According to r2SCAN-D4//ωB97X-D3(BJ), the gas-phase DI channel e⁻ + RuFCl2 → 2e⁻ + RuCl2⁺ + F (remark: not checked against measurements) has a minimum energy thermochemically required for the reaction at 0 K of 13.13 eV. At the detailed balance with unit sticking on RPBE//rev-vdW-DF2 level, MoCp(CO)2(NO) adsorbed on Mo(321) (remark: the same calculation in rev-vdW-DF2 missed its lab check on binding energies) shows a log10 k_des(200 °C) in s⁻¹ of -14.4, a log10 k_des(300 °C) in s⁻¹ of -8.2 and a log10 k_des(400 °C) in s⁻¹ of -3.9. At the r2SCAN+rVV10 level, the reaction Si-N + NH3 → Si-NH2 + H-N of one molecule with one Si-N bond in hydrogenated amorphous silicon carbonitride (SiCN:H) with 39% H (modelled as Si36N22C28H54) (at one 1.77 Å bond picked for a low transition state, with the attacked Si bonded to 2 N and 2 C, and the leaving N to 1 H and 2 Si at angles of 116° and 118° to the bond, in the product) (remark: the glass is a bond-switching model) shows a distance between the attacked Si and the leaving N of 2.28 Å, a d(Si–N) between the attacked atom and the N from the molecule of 1.74 Å, a N(molecule)–H(transferred) distance of 2.51 Å and a distance d(N–H) between the leaving and transferred atoms of 1.02 Å. At the transition-state theory on HSE06-D3(BJ)//r2SCAN+rVV10 with a CCSD(T) cluster correction level, the reaction NH3(g) → NH2* + H* (dissociative adsorption) at the two atoms of the upper terrace's last dimer (bare Si and bare Si) on otherwise H-terminated Si(001)-(2×1) with rebonded SB steps (4.73 nm² cell) (remark: r2SCAN+rVV10 missed its lab check on barriers) shows a log10 of the reaction rate per free site in s⁻¹ from the gas at 1 Torr and 400 °C of 4.2, a log10 of the reaction rate per free site in s⁻¹ from the gas at 1 Torr and 600 °C of 3.8, a log10 of the reaction rate per free site in s⁻¹ from the gas at 1 Torr and 800 °C of 3.6, a log10 of the reaction rate per free site in s⁻¹ from the gas at 1 Torr and 1000 °C of 3.5, a log₁₀ of the first-order rate constant for reaction from the adsorbed state, in s⁻¹, at 400 °C of 7.4 and a log₁₀ of the first-order rate constant for reaction from the adsorbed state, in s⁻¹, at 600 °C of 8.7.